First-principles data

According to r2SCAN ΔSCF on r2SCAN+rVV10 geometries, a C atom (in C3H8N; bonded to 3 H and N) of the adsorbed product of the step Hf(NEtMe)4 → Hf(NEtMe)3* + NEtMe* on bare alpha-quartz SiO₂ (0001) with a siloxane (Si–O–Si) bridged termination (adsorption density 0.70 nm⁻²) (remark: not checked against measurements; the product may have lower forms) has a C 1s binding-energy shift relative to gas-phase Hf(NEtMe)4 (C bonded to 3 H and N), averaged over 4 atoms of this kind of 0.82 eV, an initial-state contribution to the C 1s core-level binding-energy shift relative to C bonded to 3 H and N in gaseous Hf(NEtMe)4, averaged over 4 such atoms of 1.49 eV and a final-state (screening) contribution to the C 1s core-level shift relative to C bonded to 3 H and N in gaseous Hf(NEtMe)4, a mean over 4 such atoms of -0.67 eV. According to PBEsol ΔSCF on r2SCAN+rVV10 geometries, a C atom (bonded to H and 2 C; one of 5 alike) of intact adsorbed aniline on (001)-oriented monoclinic HfO₂ after surface hydroxylation (7.6 × 10¹⁴ OH/cm² in bridging sites) (adsorption density 0.95 nm⁻²) (remark: not checked against measurements) has a carbon 1s core-level binding-energy shift relative to C bonded to H and 2 C in gaseous aniline, a mean over 5 such atoms of -0.11 eV.